{"formula": "hydroxylated m-ZrO2(-111) slab with 4.5 bridge-bonded OH per nm² of surface", "case": "Ta atom (bonded to 5 N, and to O of the surface) of intact adsorbed Ta(NMe2)5, adsorbed at an areal density of 0.75/nm²", "xc": "r2SCAN ΔSCF on r2SCAN+rVV10 geometries", "remark": "not checked against measurements; at best metastable, as a reacted form is lower; a bond of the surface opens; less sure for a transition metal in a compound", "Ta 4f7/2 core-level binding-energy shift relative to Ta with 5 N neighbours in gaseous PDMAT [eV]": -0.81, "initial-state part of the Ta 4f7/2 shift (relative to Ta bonded to 5 N in gaseous Ta(NMe2)5) [eV]": 0.13, "final-state (screening) part of the Ta 4f7/2 shift (relative to Ta bonded to 5 N in gaseous Ta(NMe2)5) [eV]": -0.94}
{"formula": "amorphous Ta2O5 with 4.7 OH per nm²", "case": "surface Ta atom (bonded to 5 O, and to O of the adsorbate; 1.9 Å below the adsorbate-free surface's top heavy atom) beside intact adsorbed MoO2Cl2, coverage 0.79 per nm²", "xc": "r2SCAN ΔSCF on r2SCAN+rVV10 geometries", "remark": "its lab check passed, but had no case like this; one small patch, and a learned potential made the glass; the surface is metastable, as it has a lower form; less sure for a transition metal in a compound", "Ta 4f7/2 binding energy shift relative to the substrate peak [eV]": -0.02, "initial-state contribution to the Ta 4f7/2 core-level shift relative to the substrate peak [eV]": -0.13, "Ta 4f7/2 XPS shift due to final-state effects, measured from the substrate's own peak [eV]": 0.11}